Calculated properties

2D heterostructure Bi2Te2Se/Bi2Te3 by r2SCAN+rVV10 with HSE06 band edges -> electron barrier from the lower sheet into the upper 0.0899 eV